Simulation summary

PdLaSi (space group P2₁3, cubic)
functional: DFT (r2SCAN)
density of states within about 0.4 eV of the Fermi level: 0.506 states/eV per atom

PbSnPt₆ (space group P4/mmm, tetragonal)
functional: DFT (r2SCAN)
density of states within about 0.4 eV of the Fermi level: 0.322 states/eV per atom
energy of mixing from Pt3Sn and Pt3Pb in the Pm-3m structure: 1.207 meV/atom

Cu₅Au (space group P-62m, hexagonal), neutral vacancy on the Cu sublattice (next to 3 Au and 9 Cu), simulation box of 36 atoms
functional: hybrid DFT (HSE06)
density of states within about 0.4 eV of the Fermi level: 0.229 states/eV per atom

ζ-Sn₃Cu₁₀ (space group P6₃/m, hexagonal), Sn-site Al, 1 in every 6 substituted
functional: r²SCAN+rVV10+SOC
remark: doubtful
density of states within about 0.4 eV of the Fermi level: 0.213 states/eV per atom

Pt₇Cr (space group Fm-3m, cubic), Pt-site Fe (next to 12 Pt), with 3.57% iron
functional: HSE12
density of states within about 0.4 eV of the Fermi level: 0.491 states/eV per atom
largest spin moment on one atom: 4.046 μB

Ga2Al3O8 (space group C2/m)
functional: DFT-PBEsol
density of states within about 0.4 eV of the Fermi level: 0.385 states/eV per atom

Mo5Cr3N8 (space group Pmm2), neutral Mo vacancy (site 4 of 4), 32-atom cell
functional: hybrid DFT (HSE06)
density of states within about 0.4 eV of the Fermi level: 0.185 states/eV per atom
spin polarisation near the Fermi level: 36.99 %
net spin moment of the cell: 9.825 μB
largest spin moment on one atom: 2.535 μB

Ti6Ni7 (space group R-3m)
functional: DFT (LDA)
density of states within about 0.4 eV of the Fermi level: 1.161 states/eV per atom

LaPt2Zn4 (space group P42/mnm)
functional: hybrid DFT (HSE06)
density of states within about 0.4 eV of the Fermi level: 0.319 states/eV per atom

Sn₂Ag₂La (space group I4/mmm, tetragonal), neutral antisite Sn on the Ag sublattice, simulation box of 25 atoms
functional: hybrid DFT (HSE06)
density of states within about 0.4 eV of the Fermi level: 0.296 states/eV per atom

Sn₄AgIr₃Ba₂ (space group P-4m2, tetragonal), neutral vacancy on the Sn sublattice (site 3 of 3), simulation box of 30 atoms
functional: hybrid DFT (HSE06)
density of states within about 0.4 eV of the Fermi level: 0.467 states/eV per atom

PtCo₃Sc₂ (space group P6₃/mmc, hexagonal), neutral vacancy on the Sc sublattice, simulation box of 36 atoms
functional: DFT-PBEsol
density of states within about 0.4 eV of the Fermi level: 1.039 states/eV per atom
spin polarisation near the Fermi level: -29.59 %
net spin moment of the cell: 16.15 μB
largest spin moment on one atom: 1.145 μB